formula	symmetry	case	theory	remark	result
A15 Ta₃Sn	-	Ta-site La (La_{Ta}), sublattice concentration 1/24	r²SCAN+SOC	doubtful: it includes the strain energy of another functional's geometry	energy of substitution 2.33 eV
monoclinic ScCu₉Al₂	C2/m	neutral O at an interstitial site (Oᵢ), pure-element reservoirs, 36-atom supercell	r²SCAN+D3(BJ)-ATM	doubtful: it includes the strain energy of another functional's geometry	E_f -3.05 eV
tetragonal InTe	I4/mcm	In-site Hf (Hf_{In}) (10-fold site), sublattice concentration 1/16	TM	-	computed HOMO-LUMO energy gap ΔEHL 0.000 eV
cubic CdPd₃O₄	Pm3̄n	neutral missing Cd atom (V_{Cd}), pure-element reservoirs, 32-atom supercell	DFT (PBEsol)	-	E_f 1.11 eV